Crystal, System, Method, Remark, Core-level N 1s binding-energy shift (relative to N bonded to 2 C and Al in gaseous Al(NMe2)3) [eV], Initial-state part of the N 1s shift (relative to N bonded to 2 C and Al in gaseous Al(NMe2)3) [eV], Final-state (screening) part of the N 1s shift (relative to N bonded to 2 C and Al in gaseous Al(NMe2)3) [eV]
amorphous SiO2 surface at a coverage of 4.1 OH per nm², "N atom (bonded to 2 C and Al; accepting an H bond from O) of intact adsorbed Al(NMe2)3, adsorption density 0.69 nm⁻²", r2SCAN ΔSCF on r2SCAN+rVV10 geometries, "not checked against measurements; one small patch, and a learned potential made the glass; the surface is metastable, as it has a lower form; at best metastable, as a reacted form is lower", 0.58, 1.23, -0.65